With r²SCAN+rVV10, we obtain for the band of the bend of OH bonded to Si (mixed with the antisymmetric Si-O stretch of O bonded to two Si; the lower in wavenumber of 2 such; one mode per cell) at the reacting site before the step O-H* + O-SiMe2(NMe2)* → (O)2SiMe2* + HNMe2 (earlier: SiMe2(NMe2)2 binds at O-H and loses NMe2 as HNMe2) on a-SiO2 (4.1 OH/nm²) (cell covering 1.5 square nanometres) (remark: such values missed their lab check in r2SCAN+rVV10; one small patch, and a learned potential made the glass) a harm. freq. of 1108 1/cm.